| Crystal | System | Method | Remark | Result |
|---|---|---|---|---|
| hydrogen interstitial (H_i) in amorphous In-Ga oxide with In:Ga = 3:1 | 180-atom sample no. 6 | HSE06 (relaxed in HSE06) | a learned potential made the glass; not checked against measurements; the RPA puts such levels lower in energy | transition level below conduction band (+1/-1, between each charge's most stable site, counting only the hydride at -1) -0.94 eV; transition level below conduction band (+1/-1, between each charge's most stable site) -0.67 eV |
| single N-for-O substitution in an amorphous oxide with cation composition In:Ga:Zn = 1:1:4 | mean over sites | HSE06 (relaxed in HSE06) | a learned potential made the glass; not checked against measurements, and a related check on crystals missed | transition level below conduction band (+1/0) 0.93 eV; transition level below conduction band (0/-1) 0.72 eV; transition level above valence band (+1/-1) 1.59 eV; transition level above valence band (+1/0) 1.48 eV; transition level above valence band (0/-1) 1.69 eV |
| Cl_O in a-InGaZnO4 | at an O site originally bonded to Ga at 1.82 Å, Zn at 2.01 Å, In at 2.11 Å | DD-PBE0 | a learned potential made the glass; not checked against measurements; one site in one model; the ion has left its site, so it's more like an interstitial near a neutral vacancy | transition level below conduction band (+1/-1) -0.12 eV |
| interstitial O in amorphous In-Ga-Zn oxide (In:Ga:Zn = 3:2:1) | mean over sites | hybrid DFT (HSE06) | a learned potential made the glass; not checked against measurements, and a related check on crystals missed; the RPA puts such levels lower in energy | transition level below conduction band (0/-2) 0.80 eV |
| O-site N in amorphous In-Ga mixed oxide ([In]:[Ga] = 1:2) | at an O site originally bonded to Ga at 1.88 Å, Ga at 1.94 Å, Ga at 2.03 Å, Ga at 2.07 Å | hybrid DFT (HSE06) | a learned potential made the glass; not checked against measurements, and a related check on crystals missed; the RPA puts such levels lower in energy; one site in one model | transition level below conduction band (+1/-1) 1.05 eV |
| molecular O2 at an interstitial site in a-Ga-Zn-O (Ga:Zn atomic ratio 2:1) | at a site beside a void where it rests at charge 0 as a triplet O2 molecule, with O bonded to no metal, and O bonded to Zn at 2.49 Å | hybrid DFT (HSE06) | a learned potential made the glass; not checked against measurements, and a related check on crystals missed; one site in one model | transition level below conduction band (0/-2) 1.54 eV; transition level below conduction band (0/-1) 1.66 eV; transition level below conduction band (-1/-2) 1.43 eV |
| O-site vacancy in amorphous quaternary In–Ga–Zn–O, In:Ga:Zn = 1:3:2 | 168-atom sample no. 1 | DFT (r2SCAN) | a learned potential made the glass; not checked against measurements; the RPA puts such levels lower in energy; corrected for the glass's own relaxation | transition level below conduction band (+2/0, between each charge's most stable site) -0.30 eV |
| single F-for-O substitution in an amorphous oxide with cation composition In:Ga:Zn = 2:3:1 | at an O site originally bonded to Ga at 1.84 Å, Ga at 1.85 Å, In at 2.16 Å | hybrid DFT (HSE06) | a learned potential made the glass; not checked against measurements; one site in one model; the ion has left its site, so it's more like an interstitial near a neutral vacancy | transition level below conduction band (+1/-1) -0.57 eV |